Computed values

We ran PBE0-D3(BJ) on the gas-phase reaction SnH3(NMe2) → SnH2 + HNMe2 (remark: not checked against measurements) and found that its ΔH‡ (298 K), one step is 171.7 kJ mol⁻¹ and its entropy change from reactants to transition state at 298 K and 1 bar, one step is 2 J/(mol K).

We ran PW6B95-D3(BJ)//ωB97X-D3(BJ) on the gas-phase abstraction Rh(Me-amd)(CO)2 + H → Rh(CH3NC(CH2)NCH3)(CO)2 + H2 (Me-amd: N,N'-dimethylacetamidinate) (remark: the same calculation in ωB97M-V missed its lab check on activation energies) and found that its ΔH‡(298 K) relative to separated reactants on the doublet surface is 22.0 kJ mol⁻¹.

When the gas-phase reaction Zn(iPr)2 → ZnH(iPr) + propene is calculated with PBE0-D3(BJ) (remark: not checked against measurements), the ΔH‡ (298 K), one step is 180.5 kJ mol⁻¹ and the entropy change from reactants to transition state at 298 K and 1 bar, one step is -2 J/(mol K).

We ran r²SCAN-D4//ωB97X-D3(BJ) on the gas-phase ligand exchange MoH2Cp2 + Al(C2H5)3 → MoH(C2H5)Cp2 + AlH(C2H5)2 (remark: not checked against measurements) and found that its ΔH‡(298 K) relative to separated reactants on the singlet surface is 129.8 kJ mol⁻¹.

We ran optB88-vdW//PBE0-D3(BJ) on the gas-phase reaction Zn(C2H5)Cl → ZnHCl + C2H4 (remark: the same calculation in ωB97M-V missed its lab check on main-group barriers) and found that its enthalpy of activation at 298 K for a single step is 210.8 kJ mol⁻¹.

When the gas-phase reaction Al(CH3CH(CH3)O)(CH3)2 + Si(OCH3)(OSiH3)3 → Al(OSi(OSiH3)3)(CH3)2 + CH3CH(CH3)OCH3 (second reactant: a molecular model of a methoxy group; surface modeled: silica) is calculated with PBE0-D3(BJ)//ωB97X-D3(BJ) (remark: not checked against measurements), the ΔH‡(298 K) relative to separated reactants on the singlet surface is 115.9 kJ mol⁻¹.

We ran ωB97M-V//PBE0-D3(BJ) on the gas-phase reaction W(OMe)5 → WH(OMe)4 + HCHO (remark: not checked against measurements; the functionals disagree widely) and found that its ΔH‡ (298 K), one step is 202.6 kJ mol⁻¹, its Gibbs free energy of activation at 298 K and 1 bar (one step) is 210 kJ mol⁻¹, its Gibbs free energy of activation at 500 K and 1 bar (one step) is 213 kJ mol⁻¹ and its Gibbs free energy of activation at 700 K and 1 bar (one step) is 215 kJ mol⁻¹.

We ran ωB97M-V//PBE0-D3(BJ) on the gas-phase reaction Al(CH2CHCH2)(N(CH3)2)2 → Al(CH2CHCH)(N(CH3)2) + HN(CH3)2 (remark: this method missed its lab check on main-group barriers; the saddle lies below the separated products) and found that its enthalpy of activation at 298 K for a single step is 153.2 kJ mol⁻¹.

When NbCl₅ + SiHCl₃ → Nb(SiCl₃)Cl₄ + HCl (silylation, gas phase) is calculated with ωB97M-V//ωB97X-D3(BJ) (remark: not checked against measurements), the ΔH‡(298 K) relative to separated reactants on the singlet surface is 133.0 kJ mol⁻¹.

We ran r²SCAN-D4//PBE0-D3(BJ) on the gas-phase reaction Zn(OMe)2 + HF → ZnF(OMe) + MeOH (remark: not checked against measurements; the saddle lies below the separated products; the reactants first form a complex; the barrier from the reactants' complex may be much higher) and found that its apparent enthalpy barrier of the single step at 298 K, relative to infinitely separated reactants is -59.0 kJ mol⁻¹.

We ran ωB97M-V//PBE0-D3(BJ) on the gas-phase reaction SiEt4 → SiHEt3 + C2H4 (remark: not checked against measurements) and found that its ΔH‡ (298 K), one step is 359.4 kJ mol⁻¹, its Gibbs free energy of activation at 298 K and 1 bar (one step) is 359 kJ mol⁻¹, its Gibbs free energy of activation at 500 K and 1 bar (one step) is 357 kJ mol⁻¹ and its Gibbs free energy of activation at 700 K and 1 bar (one step) is 355 kJ mol⁻¹.

We ran ωB97M(2)//PBE0-D3(BJ) on the gas-phase reaction SbH2(nPr) → SbH + C3H8 (remark: not checked against measurements; the products need a change of spin) and found that its ΔH‡ (298 K), one step is 180.6 kJ mol⁻¹.

We ran PBE0-D3(BJ)//ωB97X-D3(BJ) on Al(C₂H₅)₃ + SiH₄ → Al(C₂H₅)₂(SiH₃) + C₂H₆ (silylation, gas phase) (remark: not checked against measurements) and found that its ΔH‡(298 K) relative to separated reactants on the singlet surface is 90.2 kJ mol⁻¹.

When the gas-phase abstraction SiF4 + H → SiF3 + HF is calculated with PBE0-D3(BJ)//ωB97X-D3(BJ) (remark: the same calculation in ωB97M-V missed its lab check on activation energies), the ΔH‡(298 K) relative to separated reactants on the doublet surface is 164.9 kJ mol⁻¹.

When the gas-phase silylation Cu(P(CH3)3)Cp + SiH4 → Cu(P(CH3)3)(SiH3) + CpH is calculated with PBE0-D3(BJ)//ωB97X-D3(BJ) (remark: not checked against measurements), the ΔH‡(298 K) relative to separated reactants on the singlet surface is 92.3 kJ mol⁻¹.

When the gas-phase reaction TiCp2Cl2 + H2 → TiCpHCl2 + CpH is calculated with PBE0-D3(BJ) (remark: not checked against measurements), the apparent enthalpy barrier of the single step at 298 K, relative to infinitely separated reactants is 168.8 kJ mol⁻¹ and the ΔS‡ (298 K, 1 bar), one step, relative to separated reactants is -103 J/(mol K).

When the gas-phase reaction HF + Si(CH3)(OSiH3)3 → CH4 + SiF(OSiH3)3 (second reactant: a molecular model of a methyl; surface modeled: a low-k organosilicate) is calculated with PW6B95-D3(BJ)//ωB97X-D3(BJ) (remark: not checked against measurements), the ΔH‡(298 K) relative to separated reactants on the singlet surface is 135.3 kJ mol⁻¹.

When the gas-phase formation of MoH(O)₂I and SiI(CH₃)₃ from MoO₂I₂ and SiH(CH₃)₃ via ligand exchange is calculated with ωB97M-V//ωB97X-D3(BJ) (remark: not checked against measurements), the ΔH‡(298 K) relative to separated reactants on the singlet surface is 78.8 kJ mol⁻¹.

When the gas-phase reaction Ta(NMe2)5 + H2S → Ta(NMe2)4(SH) + HNMe2 is calculated with r²SCAN-D4//PBE0-D3(BJ) (remark: not checked against measurements; the barrier from the reactants' complex may be much higher), the apparent enthalpy barrier of the single step at 298 K, relative to infinitely separated reactants is 1.1 kJ mol⁻¹.

When the gas-phase reaction InH2(OH) → InH + H2O is calculated with CCSD(T)//PBE0-D3(BJ) (remark: not checked against measurements), the ΔH‡ (298 K), one step is 185.7 kJ mol⁻¹.

We ran ωB97M-V//PBE0-D3(BJ) on the gas-phase reaction Ru(iPr-amd)2(CO)2 + H2 → RuH(iPr-amd)(CO)2 + HiPr-amd (iPr-amd: N,N'-diisopropylacetamidinato) (remark: not checked against measurements; oxidative addition wasn't searched) and found that its apparent enthalpy barrier of the single step at 298 K, relative to infinitely separated reactants is 120.7 kJ mol⁻¹, its single-step Gibbs energy of the transition state relative to separated reactants at 298 K and 1 bar is 157 kJ mol⁻¹, its single-step Gibbs energy of the transition state relative to separated reactants at 500 K and 1 bar is 181 kJ mol⁻¹ and its single-step Gibbs energy of the transition state relative to separated reactants at 700 K and 1 bar is 204 kJ mol⁻¹.

We ran PBE0-D3(BJ) on the gas-phase reaction Si(OMe)4 + HF → SiF(OMe)3 + MeOH (remark: not checked against measurements; the barrier from the reactants' complex may be much higher) and found that its apparent enthalpy barrier of the single step at 298 K, relative to infinitely separated reactants is 51.3 kJ mol⁻¹ and its ΔS‡ (298 K, 1 bar), one step, relative to separated reactants is -152 J/(mol K).

When the gas-phase reaction CH2CCHC(CH2)OH → CH2CCHCCH + H2O is calculated with PBE0-D3(BJ) (remark: the same calculation in ωB97M-V missed its lab check on main-group barriers), the enthalpy of activation at 298 K for a single step is 283.1 kJ mol⁻¹ and the Eyring activation entropy at 298 K and 1 bar (single step) is -4 J/(mol K).

When the gas-phase reaction Pd(acac)2 + HF → PdF(acac) + Hacac (acac: acetylacetonato) is calculated with r²SCAN-D4//PBE0-D3(BJ) (remark: not checked against measurements; the saddle lies below the separated products; the barrier from the reactants' complex may be much higher), the apparent enthalpy barrier of the single step at 298 K, relative to infinitely separated reactants is 56.9 kJ mol⁻¹.

We ran PBE0-D3(BJ) on the gas-phase reaction Ti(nPr)Cl3 → TiHCl3 + propene (remark: not checked against measurements; the saddle lies below the separated products) and found that its ΔH‡ (298 K), one step is 128.0 kJ mol⁻¹ and its entropy change from reactants to transition state at 298 K and 1 bar, one step is -10 J/(mol K).

When the gas-phase reaction WO2(OiPr)2 → WO2H(OiPr) + Me2CO is calculated with CCSD(T)//PBE0-D3(BJ) (remark: not checked against measurements), the ΔH‡ (298 K), one step is 179.0 kJ mol⁻¹.

We ran RPBE//PBE0-D3(BJ) on the gas-phase reaction Al(Me-amd)(CH3)2 → Al(CH3)3 + CH3NCNCH3 (Me-amd: N,N'-dimethylacetamidinate) (remark: the same calculation in ωB97M-V missed its lab check on main-group barriers; a bond opens before this saddle, over an unknown barrier) and found that its enthalpy of activation at 298 K for a single step is 216.0 kJ mol⁻¹.

We ran PBE0-D3(BJ)//ωB97X-D3(BJ) on the gas-phase abstraction HfF4 + CH3 → HfF3 + CH3F (remark: the same calculation in ωB97M-V missed its lab check on activation energies; strong spin-orbit coupling is left out) and found that its ΔH‡(298 K) relative to separated reactants on the doublet surface is 195.9 kJ mol⁻¹.

When the gas-phase reaction Si(NEt2)4 + HF → SiF(NEt2)3 + HNEt2 is calculated with ωB97M(2)//PBE0-D3(BJ) (remark: not checked against measurements; the barrier from the reactants' complex may be much higher), the apparent enthalpy barrier of the single step at 298 K, relative to infinitely separated reactants is 43.3 kJ mol⁻¹.

We ran optB88-vdW//PBE0-D3(BJ) on the gas-phase reaction AlH2Cl → AlCl + H2 (remark: the same calculation in ωB97M-V missed its lab check on main-group barriers) and found that its enthalpy of activation at 298 K for a single step is 289.2 kJ mol⁻¹.

When the gas-phase reaction Si(CH3)3(OCH3) + B(OH)(OSiH3)2 → Si(CH3)3(OB(OSiH3)2) + CH3OH (second reactant: a molecular model of boron's hydroxyl; surface modeled: silica) is calculated with r²SCAN-D4//ωB97X-D3(BJ) (remark: not checked against measurements), the ΔH‡(298 K) relative to separated reactants on the singlet surface is 101.2 kJ mol⁻¹.

We ran CCSD(T)//ωB97M-V on the gas-phase reaction Pb(OMe)2 → PbH(OMe) + HCHO (remark: not checked against measurements; the saddle lies below the separated products) and found that its ΔH‡ (298 K), one step is 126.9 kJ mol⁻¹.